{"compound": "a free-standing (-101) film of 8 cation layers cut from monoclinic (P21/c) HfO2", "system": "at -1.5% biaxial strain, bare", "method": "r2SCAN+rVV10", "remark": "the same calculation in HSE06 missed its lab check; the k-mesh can miss a band edge", "bulk-referenced ionization potential (average of the two surfaces) [eV]": 6.88}
{"compound": "methylated amorphous SiO2 (a model of SiOCH), with 2.8 Si-CH3 and 1.4 OH per nm²", "system": "bis(tert-butylimido)bis(dimethylamido)molybdenum adsorbed, 1.45 nm² cell", "method": "transition-state theory on ωB97M-V//r2SCAN+rVV10", "remark": "not checked against measurements; one patch of a glass that a learned potential made; the slab may have a lower form", "activation energy for molecular desorption from the Arrhenius equation at 250 °C [eV]": 1.01, "log10 of the rate constant for non-dissociative desorption in s⁻¹ at 150 °C": 8.1, "log10 of the rate constant for non-dissociative desorption in s⁻¹ at 250 °C": 10.4, "log10 of the rate constant for non-dissociative desorption in s⁻¹ at 350 °C": 12.0, "log10 of the rate constant for non-dissociative desorption in s⁻¹ at 450 °C": 13.1}
{"compound": "CuAl2 (copper dialuminide)", "space_group": "I4/mcm", "system": "single Cu self-diffusion hop by the vacancy mechanism, jump distance 4.24 Å, fractional displacement (-0.5, -0.5, 0)", "method": "r²SCAN", "remark": "not checked against measurements; the jump passes through an intermediate minimum", "migration barrier [eV]": 2.36}
{"compound": "a-InGaZnO (In:Ga:Zn = 1:3:6)", "system": "O atom (bonded to 2 Ga and 2 Zn; 3.80 Å from the defect) at interstitial H (charge -1; as H on metal; nearest metals Ga at 1.7 Å, Zn at 1.8 Å, Ga at 2.2 Å, Ga at 2.6 Å and In at 3.5 Å)", "method": "r²SCAN", "remark": "not checked against measurements; a learned potential made the glass; usually not the lowest form at this charge; without the cell's charged background, about 0.2 eV higher per unit of positive charge; with the core hole its sign may differ", "initial-state ΔBE(O 1s) vs. the O mean in the defect-free film [eV]": 0.32, "ΔEB(O 1s, initial state) with respect to the same site in the defect-free cell [eV]": -0.14}
{"compound": "N3≡Ga• dangling bond near the Si3N4/GaN polar-face interfaces", "system": "0.6 Å into the GaN from interface 1, the Ga face, (0001), of GaN against Si3N4, total charge 0, reaction: Ga-H + H′2 → Ga-H′ + HH′", "method": "RPBE + transition-state theory with a kT/h prefactor", "remark": "one path at one site in one model; the H2 is bound to the site; not checked against measurements", "log₁₀ of the forward reaction rate (s⁻¹) including zero-point energy at 125 °C": 2.5, "log₁₀ of the forward reaction rate (s⁻¹) including zero-point energy at 400 °C": 7.0}
{"compound": "peracetic acid oxidation of the Ge-H bond of the germanium model cluster Ge(GeH3)2F-H in water", "system": "with 3 extra water molecules treated explicitly, 1 mol L⁻¹ etchant, oxidation via a multistep mechanism", "method": "PBE0-D3(BJ)/SMD//B3LYP-D4", "remark": "this method missed its lab check; no saddle was found, so a constrained structure stands in for it", "first transition-state free energy referenced to the reactants at infinite separation (germanium–oxygen bond formation, 25 °C) [kJ mol⁻¹]": 32.3}
{"compound": "gas-phase reaction Ca(iPr-fmd)2 → Ca(iPr-fmd) + iPr-fmd", "system": "iPr-fmd: N,N'-diisopropylformamidinato", "method": "PBE0-D3(BJ)", "R(Ca-N_LG) in the reactant, LG = leaving group [Å]": 2.326, "total Wiberg-Mayer bond index to the leaving ligand": 0.38, "total Bader charge of the departing ligand in the reactant complex [e]": -0.80, "vertical electronic dissociation energy (unrelaxed fragments) [kJ mol⁻¹]": 442}
{"compound": "gaseous n-C3F7I", "system": "name: heptafluoro-1-iodopropane", "method": "r2SCAN-D4//ωB97X-D3(BJ)", "remark": "not checked against measurements", "E(neutral) − E(anion) with both at the neutral equilibrium geometry [eV]": 0.26, "adiabatic electron affinity EA_ad [eV]": 1.66, "vertical electron detachment energy of the anion [eV]": 2.80}
{"compound": "Mo2N (dimolybdenum nitride)", "space_group": "I4_1/amd", "system": "Ta impurity, rich limits from the elemental reference phases or the onset of spontaneous vacancy formation, neglecting secondary compound phases", "method": "optB86b-vdW on r2SCAN geometries", "remark": "the same calculation in r2SCAN missed its lab check; the host's order may not be its lowest; the perfect host can distort, which makes this less sure; this route is in doubt", "equilibrium activation energy Q for diffusion via Mo vacancies in the Mo-rich limit, measured from its lowest-energy site [eV]": 2.96, "Q (V_Mo mechanism, equilibrium, N-rich, from the most stable site) [eV]": 2.70}
{"compound": "zinc blende AlN co-doped with 16.7% Zn and 16.7% Hf on the cation sites", "system": "unstressed, disorder represented by a single Al32Zn8Hf8N48 quasirandom cell", "method": "r²SCAN", "remark": "not checked against measurements", "a [Å]": 4.500}
{"compound": "a-InGaZnO (In:Ga:Zn = 2:3:1)", "system": "O atom (bonded to 2 In and 1 Ga; 3.30 Å from the defect) at an O vacancy (charge 0; the missing O was bonded to 1 In and 3 Ga; nearest metals In at 1.8 Å, Ga at 2.0 Å, Ga at 2.3 Å, Ga at 2.3 Å and Zn at 3.5 Å)", "method": "LAK on r2SCAN geometries", "remark": "such values missed their lab check; a learned potential made the glass", "¹⁷O quadrupole coupling constant (C_Q) [MHz]": 4.92}
{"compound": "gaseous MgI(NH2)⁻", "system": "doublet, anion of: amidoiodomagnesium", "method": "ωB97X-D3(BJ)", "ZPE [eV]": 0.661, "harmonic frequency of the softest vibrational mode [cm⁻¹]": 96, "maximum harmonic wavenumber ν̃_max [cm⁻¹]": 3640}
{"compound": "SF6 on a-Al2O3 with 7.2 F per nm²", "system": "adsorbed without dissociation, 0.90/nm²", "method": "r2SCAN+rVV10", "remark": "one small patch, and a learned potential made the glass; the surface is metastable, as it has a lower form", "surface preparation energy (distortion to the adsorption geometry) [eV]": 0.07, "deformation energy of the adsorbate [eV]": 0.10, "adsorbate-surface interaction energy E_int at the adsorbed geometry [eV]": -0.63, "nonlocal dispersion component of E_ads [eV]": -0.23}
{"compound": "wurtzite AlN", "space_group": "P63mc", "system": "W on Al's site, in its lowest form at each charge", "method": "HSE06", "remark": "not checked against measurements", "relaxation volume for q = +1, EF at the VBM [Å3]": 5.2, "relaxation volume at charge +1, Fermi level at the bottom of the conduction band [Å3]": 12.2, "∂E^f/∂ε_biax, (001) plane, tensile ε > 0, q = +1, EF = VBM [meV/%]": -90, "first derivative of the defect formation energy with respect to tensile strain, [100] uniaxial stress, q = +1, Fermi level pinned at the top of the valence band [meV/%]": -32}
{"compound": "gas-phase dissociative electron attachment e⁻ + GaH3(NHMe2) → GaH3⁻ + HNMe2", "method": "ωB97M-V//ωB97X-D3(BJ)", "remark": "not checked against measurements", "thermochemical threshold at 0 K [eV]": 0.78}
{"compound": "an isolated pair of neutral Ti and Ba atoms", "system": "lowest electronic state found, head-on collision, by centre-of-mass energy", "method": "scalar-relativistic Hartree-Fock", "remark": "not checked against measurements", "minimum internuclear distance at a collision energy of 3000 eV [Å]": 0.4341}
{"compound": "Si (silicon)", "system": "point defect Pt_i, under the most favourable growth conditions for the dopant, Δμ_Pt = -1.38 eV relative to the elemental phase", "method": "r2SCAN with HSE06 band edges", "remark": "a lower state may be missing; not checked against measurements", "ΔEf(q = 0) with the Fermi energy at the VBM [eV]": 2.52, "formation energy with the Fermi level at midgap [eV]": 2.52}
{"compound": "O(2×2)/Ru(0001) surface with hcp-site O at 1/4 ML coverage", "system": "O atom (bonded to Mo) of intact adsorbed MoO2Cl2, surface coverage 0.99 nm⁻²", "method": "r2SCAN+rVV10", "remark": "at best metastable, as a reacted form is lower", "bond distance R(O–Mo) [Å]": 1.67, "height above the topmost non-hydrogen atom of the adsorbate-free surface [Å]": 3.1}
{"compound": "gaseous S(OH)(OEt)", "system": "name: ethoxo(hydroxo)sulfur", "method": "CCSD(T)//ωB97X-D3(BJ)", "remark": "not checked against measurements", "ionization energy without geometry relaxation [eV]": 8.93, "adiabatic ionisation energy [eV]": 8.34, "electron affinity (adiabatic, anion rearranged) [eV]": 1.22, "VDE of the rearranged anion [eV]": 2.07}
{"compound": "Cu_Ir in IrAl(110) (Al/Ir-terminated, site depth 0.3 Å)", "method": "rev-vdW-DF2", "Cu z-coordinate relative to the top atoms of the clean slab (positive towards vacuum) [Å]": -0.19, "off-centre displacement of the copper atom [Å]": 0.07, "minimum Cu–Al interatomic distance [Å]": 2.55, "minimum Cu–Ir interatomic distance [Å]": 2.91, "atoms-in-molecules (AIM) charge of copper [e]": -0.48, "largest atomic displacement in the host lattice [Å]": 0.10}
{"compound": "C", "space_group": "Fd-3m", "system": "Cl on C's site, charge -1, spin 1, about C2v symmetry, nucleus: C with 4 C at 1.48 to 1.56 Å, 1.48 Å from the atom with the most spin, mean of 4 alike", "method": "r2SCAN on HSE06 geometries", "Voronoi spin population of the atom [electrons]": -0.006}
{"compound": "4H-SiC", "space_group": "P63mc", "system": "Ti on Si's site next to a vacancy of C, on the hexagonal site of C and the quasi-cubic site of Si, net spin 0 μB at charge +2 and 1 μB at charge +1", "method": "HISS + one-dimensional multiphonon theory with HSE06 coupling", "remark": "such values missed their lab check badly, and real capture can be far faster", "direct non-radiative multiphonon capture cross-section for holes at 300 K, defect initially in charge state +1 [cm²]": 7e-22}
{"compound": "anatase TiO2 co-doped with 1 Al and 1 P on Ti sites per 8 formula units", "system": "most stable of the configurations tested, unstressed, P1 space group", "method": "HSE06 on r2SCAN+rVV10 geometries", "remark": "not checked against measurements", "theoretical Eg [eV]": 3.62}
{"compound": "disordered RuO2 adlayer on Ru(0001) with surface OH coverage of 3.8 per nm² (model of native RuOx on Ru)", "system": "tricarbonyl(trimethylenemethane)ruthenium adsorbed on a full inhibitor layer of bis(dimethylamino)dimethylsilane (bound by SiMe2(NMe2)2 + H* → SiC4H12N* + C2H7N; 1.9 per nm²), less one molecule per cell,, cell footprint 1.57 nm²", "method": "transition-state theory on rev-vdW-DF2//r2SCAN+rVV10", "remark": "not checked against measurements; its electronic state is in doubt; one patch of a glass that a learned potential made; with estimated vibrations", "activation energy for molecular desorption from the Arrhenius equation at 250 °C [eV]": 0.57, "log10 of the rate constant for non-dissociative desorption in s⁻¹ at 150 °C": 10.8, "log10 of the rate constant for non-dissociative desorption in s⁻¹ at 250 °C": 12.1, "log10 of the rate constant for non-dissociative desorption in s⁻¹ at 350 °C": 13.0}